formula & symmetry & system & method & remark & result \\
\hline
Si(110) with a single hydrogen atom chemisorbed on each first-layer silicon atom & - & etch step (*Si)(*SiH)2SiH + HBr(g) → (*Si)(*SiH)SiHBr + *SiH2 (HBr breaking the Si-Si chain bond), 1.25 nm² surface cell & transition-state theory on rev-vdW-DF2//r²SCAN+rVV10 & r2SCAN+rVV10 missed its lab check on barriers & log10 reaction rate (s⁻¹ per free site, from gas, 1 Torr, 25 °C) -19.3; log10 reaction rate (s⁻¹ per free site, from gas, 1 Torr, 250 °C) -9.7; log10 reaction rate (s⁻¹ per free site, from gas, 1 Torr, 600 °C) -4.4; log10 of the forward rate constant (s⁻¹) at 25 °C, starting from the adsorbed reactant -12.4; log10 of the forward rate constant (s⁻¹) at 250 °C, starting from the adsorbed reactant -1.8 \\
Cu & Fm-3m, cubic & tensile axis ∥ [110], all other σij = 0 & GGA-PBEsol & not checked against measurements & engineering tensile strain at peak stress 7.5 % \\
gaseous RuFCl2⁺ & - & triplet, cation of: dichlorofluororuthenium & ωB97X-D3(BJ) & a ground state's spin is unsure & charge on the Ru atom from Hirshfeld population analysis (HPA) 0.79 e; charge on the F atom from Hirshfeld population analysis (HPA) -0.09 e; Hirshfeld atomic charge of each Cl 0.15 e; Hirshfeld spin on Ru 1.53; Hirshfeld spin on F 0.12; unpaired spin population on each chlorine from Hirshfeld analysis 0.17 \\
amorphous Al2O3 with 7.2 OH per nm² & - & reaction PhCOOH → C7H5O2* + H* (by O-H scission; PhCOOH = benzoic acid), 1.11 nm² cell & r²SCAN+rVV10 & not checked against measurements; one patch of a glass that a learned potential made; other bonds change too; the slab has a lower form & E(adsorbed products) − E(separated reactants), with the surface annealed -1.73 eV \\
β-Si3N4(0001) slab terminated by 6.0 NH2 and 6.0 NH per square nanometer of surface & - & adsorbed atomic S, adsorption density 0.67 nm⁻² & r²SCAN on r²SCAN+rVV10 geometries & at best metastable, as a reacted form is lower & change in vacuum level on adsorption (after minus before) 0.88 eV \\
gas-phase reaction PbI4 → PbI3 + I & - & - & a collision-limit estimate on PBE0-D3(BJ) & not checked against measurements & log10 of the upper limit to the high-pressure-limit rate constant (s⁻¹) at 200 °C 1.7; log10 of the upper limit to the high-pressure-limit rate constant (s⁻¹) at 300 °C 4.5; log10 of the upper limit to the high-pressure-limit rate constant (s⁻¹) at 400 °C 6.5 \\
elementary step SiHF* + * → SiH* + F* on W(110) & - & - & harmonic transition-state theory on optB88-vdW//rev-vdW-DF2 & the same calculation in rev-vdW-DF2 missed its lab check on barriers & lg(k_fwd/s⁻¹) at 200 °C 4.3; lg(k_fwd/s⁻¹) at 300 °C 5.7; lg(k_fwd/s⁻¹) at 400 °C 6.7; log10 of the backward rate constant in site⁻¹ s⁻¹ at 300 °C and unit coverages 7.2 \\
interstitial O in a non-crystalline In-Ga-Zn mixed oxide (In:Ga:Zn = 1:1:4 by moles of metal) & - & at a site where it rests at charge 0 as a peroxide ion, with O bonded to Ga at 1.87 Å, Zn at 2.01 Å, and O bonded to In at 2.10 Å, Ga at 2.16 Å & HSE & a learned potential made the glass; not checked against measurements, and a related check on crystals missed; the RPA puts such levels lower in energy; one site in one model; includes a lasting rearrangement of the glass & transition level (0/2−) below Ec 1.60 eV \\
gaseous MnCl(CO)5⁺ & - & doublet, cation of: pentacarbonylchloromanganese & r²SCAN-D4//ωB97X-D3(BJ) & a ground state's spin is unsure & electronic energy of the sextet relative to the doublet 1.46 eV \\
outward diffusion of C at the Nb(110) surface & - & 1.6 C atoms/nm², from its most stable site up to 2.15 Å deep to that on the surface & rev-vdW-DF2 + harmonic transition-state theory & - & log₁₀[k(200 °C)/s⁻¹] 0.8; log₁₀[k(300 °C)/s⁻¹] 3.0; log₁₀[k(400 °C)/s⁻¹] 4.5 \\
single gas-phase pair of neutral Cr and La atoms & - & lowest electronic state found, relative to the separated-atom limit & scalar-relativistic MP2 & not checked against measurements; less sure, as one determinant describes the pair poorly; far from CCSD(T), as second order isn't enough & interatomic potential at 1.6 Å 4.277 eV \\
hydrogenated amorphous silicon carbonitride (SiCN:H) with 21% H (modelled as Si46N32C26H28) & - & reaction Si-C + H2O → Si-OH + H-C of one molecule with one Si-C bond, at one 2.08 Å bond picked as typical, with the attacked Si bonded to 1 H, 1 N and 2 C, and the leaving C to 1 H and 3 Si at angles of 93°, 120° and 138° to the bond & r²SCAN on r²SCAN+rVV10 geometries & not checked against measurements; the glass is a bond-switching model; this glass's gap and easiest reactions may be those of defects & E(pre-reaction complex) − E(empty glass) − E(free molecule) 0.39 eV \\
amorphous AlN with one added Sn atom & - & charge state q = +1, arithmetic mean over cells & HSE06 on r²SCAN geometries & not checked against measurements; a learned potential made the glass; charge or spin leaves the guest in some cells & energy barrier to migrate 10 Å from the most stable site 4.57 eV \\
the gas-phase reaction GaH2(SH) → GaH + H2S & - & - & PBE0-D3(BJ) & - & size of the imaginary frequency along the reaction coordinate at the transition state 998 cm^-1; dTS(Ga-H), breaking bond 1.617 angstrom; dTS(Ga-S), breaking bond 2.565 angstrom; dTS(S-H), forming bond 1.805 angstrom \\
gas-phase reaction RhCp(CO)(thf) → RhCp(CO) + THF & - & thf: tetrahydrofuran & CCSD(T)//PBE0-D3(BJ) & not checked against measurements; a ground state's spin is unsure & bond dissociation enthalpy (BDE) at 298 K 104.0 kJ mol⁻¹ \\
clean Mo(110) & - & ordered monolayer of the phosphonic acid C10H6F17O3P (R-PO(OH)2 → RPO3H* + ½ H2, R = 1H,1H,2H,2H-perfluorodecyl), 3.58 molecules/nm², 1 per cell & rev-vdW-DF2 & this kind of calculation missed its lab check & coating thickness t (highest atom of the surface before coating to highest atom of the monolayer, H ignored) 15.4 angstrom \\
gas-phase reaction AsBr3 + H2O → AsBr2(OH) + HBr & - & - & transition-state theory on ωB97M-V//PBE0-D3(BJ) & not checked against measurements; the barrier from the reactants' complex may be much higher & log10 k_eff (s⁻¹) per molecule at 100 Pa co-reactant pressure and 200 °C -4.2; log10 k_eff (s⁻¹) per molecule at 100 Pa co-reactant pressure and 300 °C -3.0; log10 k_eff (s⁻¹) per molecule at 100 Pa co-reactant pressure and 400 °C -2.1 \\
transition state of the gas-phase reaction HfCpCl3 + cyclo[CH2SiH2CH2SiH2] → Hf(CH2SiH2CH2SiH2Cl)CpCl2 & - & singlet path; second reactant: a molecular model of a carbosilane ring of two Si; surface modeled: a low-k organosilicate & ωB97X-D3(BJ) & another of the model's groups binds in the highest saddle, which may lie too low & d(Si–Cl) of the forming bond 2.31 angstrom; Mayer bond order of the developing silicon–chlorine bond 0.68 \\
gas-phase reaction InH2(SiMe3) → InH + SiHMe3 & - & - & r²SCAN-D4//PBE0-D3(BJ) & not checked against measurements & one-step enthalpic barrier at 298 K 112.6 kJ mol⁻¹ \\
wurtzite Al0.67Sc0.33N(0001) film sandwiched between Ti-terminated TiN(111) electrodes under short-circuit conditions & - & 8 cation planes thick, ordered alloy with zigzag chains of the rarer cation, rock-salt TiN strained to fit the film, abrupt single-domain model, with 1/3 N removed for each outermost cation at its top interface & LDA on r²SCAN+rVV10 geometries & not checked against measurements; the electrode is strained by up to 5.6% & ΔE (Pup state minus P_down state) -0.06 J/m² \\
rutile (TiO2) & - & fluorine at an interstitial site & DD-RSH-CAM & - & nearest-neighbour F–Ti distance, charge state -1 2.10 angstrom \\
heavily oxygen-doped GaN (P63mc, 6.25% of the nitrogen replaced, 2.7×10²¹ dopant atoms/cm³) & - & neutral dopants in a periodic supercell, undoped r2SCAN lattice parameters, without SOC & r²SCAN & not checked against measurements & free electrons per dopant 1 \\
an extra Mg atom in hydrogenated amorphous silicon, with 10% H & - & charge 0, mean over cells & r²SCAN & a learned potential made the glass; a saddle is unconfirmed; charge or spin leaves the guest in some cells & M_tot (migration transition state) 0 μ_B; distance from Mg to its nearest atom at the transition state of migration 2.43 angstrom; strain energy of the amorphous host at the migration saddle point 1.64 eV \\
bixbyite In2O3 & Ia-3 & Zn on In's site, charge 0, spin 1/2, on the In site with 6 O at a mean 2.19 Å, about C2 symmetry, nucleus: In with 6 O at 2.17 to 2.22 Å, 4.69 Å from the atom with the most spin, mean of 2 alike & HSE & a lower, rearranged state exists & indium-115 quadrupole coupling constant eQV_zz/h 156 MHz; η 0.24; Voronoi spin population of the atom 0.000 electrons \\